DFT results

Within transition-state theory on optB88-vdW//r2SCAN+rVV10, the reaction SiH2(NEt2)2 → C8H21N2Si* + H* (by C-H scission; SiH2(NEt2)2 = bis(diethylamino)silane) at a full inhibitor layer of aniline (bound by aniline → C6H6N* + ½ H2; 5.4 per nm²), less one molecule per cell, on bare Cu(111) (1.48 nm² cell, gas at 10 Pa) (remark: not checked against measurements; assumes that the H is carried off; with estimated vibrations) is found to have a log10 of the net rate per site in s⁻¹ at 150 °C, ignoring competing reactions of -20.6, a log10 of the net rate per site in s⁻¹ at 250 °C, ignoring competing reactions of -17.2 and a log10 of the net rate per site in s⁻¹ at 350 °C, ignoring competing reactions of -14.9. The reaction Ru(PhEt)* + H2 → Ru(H2)* + PhEt (with the co-reactant's H-H bond parted) on AlN(0001), with NH2 on three in four of the top Al atoms and NH3 on the rest, carrying the product of Ru(PhEt)(Et-chd) → Ru(PhEt)* + Et-chd (1.00 nm² cell, gas at 10 Pa) was studied in transition-state theory on HSE06-D3(BJ)//r2SCAN+rVV10 (remark: not checked against measurements; a higher saddle may lie on the way; a lower path may exist; includes a rearrangement of the surface; the polar slab has an unscreened field; the precursor's own reaction is doubtful), where its log10 of the net rate per site in s⁻¹ at 150 °C, ignoring competing reactions equals -6.2, its log10 of the net rate per site in s⁻¹ at 250 °C, ignoring competing reactions equals -4.2, its log10 of the net rate per site in s⁻¹ at 350 °C, ignoring competing reactions equals -2.8 and its log10 of the net rate per site in s⁻¹ at 450 °C, ignoring competing reactions equals -1.8. Within transition-state theory on optB88-vdW//r2SCAN+rVV10, the reaction Ru(EtCp)2 → C14H17Ru* + H* (by C-H scission, on the surface's metal atoms; Ru(EtCp)2 = bis(ethylcyclopentadienyl)ruthenium) at a full inhibitor layer of aniline (bound by aniline → C6H6N* + ½ H2; 4.0 per nm²), less one molecule per cell, on Ru(0001), with a quarter layer of O in hcp hollows (2×2) (1.76 nm² cell, gas at 10 Pa) (remark: not checked against measurements; assumes that the H is carried off; with estimated vibrations) is found to have a log10 of the net rate per site in s⁻¹ at 150 °C, ignoring competing reactions of -1.3, a log10 of the net rate per site in s⁻¹ at 250 °C, ignoring competing reactions of -1.2 and a log10 of the net rate per site in s⁻¹ at 350 °C, ignoring competing reactions of -1.1. Within transition-state theory on optB88-vdW//r2SCAN+rVV10, the reaction [C6H6N]* + Ru(EtCp)2 → EtCp* + [C6H6N]Ru(EtCp) (Ru(EtCp)2 = bis(ethylcyclopentadienyl)ruthenium) at a full inhibitor layer of aniline (bound by aniline + OH* → C6H6N* + H2O; 4.6 per nm²), less one molecule per cell, on surface-hydroxylated (1̄11)-oriented monoclinic HfO₂ carrying 2.3 terminally bound and 2.3 bridged OH per nm² (1.31 nm² cell, gas at 10 Pa) (remark: not checked against measurements; from a constrained structure, not a true saddle; the final products' energy is unknown; with estimated vibrations) is found to have a log10 of the net rate per site in s⁻¹ at 150 °C, ignoring competing reactions of -67.3, a log10 of the net rate per site in s⁻¹ at 250 °C, ignoring competing reactions of -54.7 and a log10 of the net rate per site in s⁻¹ at 350 °C, ignoring competing reactions of -46.1. The reaction SiMe3(NMe2) → C5H14NSi* + H* (by C-H scission; SiMe3(NMe2) = (dimethylamino)trimethylsilane) on pristine Ta(110) (1.23 nm² cell, gas at 10 Pa) was studied in transition-state theory on r2SCAN+rVV10 (remark: this method missed its lab check on sticking probabilities), where its log10 of the net rate per site in s⁻¹ at 150 °C, ignoring competing reactions equals 4.4, its log10 of the net rate per site in s⁻¹ at 250 °C, ignoring competing reactions equals 4.3, its log10 of the net rate per site in s⁻¹ at 350 °C, ignoring competing reactions equals 4.2 and its log10 of the net rate per site in s⁻¹ at 450 °C, ignoring competing reactions equals 3.8. The reaction O-H* + CCTBA → O-Co2(CO)6(C6H10·H)* (CCTBA = dicobalt hexacarbonyl tert-butylacetylene) at a full inhibitor layer of (dimethylamino)trimethylsilane (bound by SiMe3(NMe2) + H* → SiC3H9* + C2H7N; 2.8 per nm²), less one molecule per cell, on amorphous SiO2 with 4.1 OH per nm² (1.45 nm² cell, gas at 10 Pa) was studied in transition-state theory on rev-vdW-DF2//r2SCAN+rVV10 (remark: not checked against measurements; no saddle was found; one patch of a glass that a learned potential made; the product can fall back, so it assumes a further step that takes 1 s; the products lie above the transition state; the slab has a lower form; with estimated vibrations), where its log10 of the net rate per site in s⁻¹ at 150 °C, ignoring competing reactions equals -31.6, its log10 of the net rate per site in s⁻¹ at 250 °C, ignoring competing reactions equals -28.7 and its log10 of the net rate per site in s⁻¹ at 350 °C, ignoring competing reactions equals -26.7. The reaction MoO2Br* + H2 → MoHO2* + HBr on amorphous MoO₃ with 4.1 OH/nm² (native-oxide model for Mo) after O-H* + MoO₂Br₂ → O-MoO₂Br* + HBr (1.46 nm² cell, gas at 10 Pa) was studied in transition-state theory on r2SCAN+rVV10 (remark: not checked against measurements; one patch of a glass that a learned potential made; the precursor's own reaction is doubtful), where its log10 of the net rate per site in s⁻¹ at 150 °C, ignoring competing reactions equals -12.1, its log10 of the net rate per site in s⁻¹ at 250 °C, ignoring competing reactions equals -9.3, its log10 of the net rate per site in s⁻¹ at 350 °C, ignoring competing reactions equals -7.4 and its log10 of the net rate per site in s⁻¹ at 450 °C, ignoring competing reactions equals -6.1. The reaction MoCl5 → MoCl4* + Cl* at a full inhibitor layer of butyltrihydroxysilane (bound by Si(nBu)(OH)3 → SiC4H11O3* + ½ H2; 5.2 per nm²) on pristine Mo(110) (1.54 nm² cell, gas at 10 Pa) was studied in transition-state theory on rev-vdW-DF2//r2SCAN+rVV10 (remark: not checked against measurements; each molecule is taken to wait as the bound ion; from a constrained structure, not a true saddle; includes a rearrangement of the surface; other bonds change too; the adsorbed precursor is ionized, so this holds only at about one per cell; the inhibitors move aside, over an unknown barrier; the product can fall back, so it assumes a further step that takes 1 s; the reference layer relaxed to a lower form; the top may be a constrained point on the way into the layer; with estimated vibrations), where its log10 of the net rate per site in s⁻¹ at 250 °C, ignoring competing reactions equals -23.1, its log10 of the net rate per site in s⁻¹ at 400 °C, ignoring competing reactions equals -19.8 and its log10 of the net rate per site in s⁻¹ at 550 °C, ignoring competing reactions equals -18.7.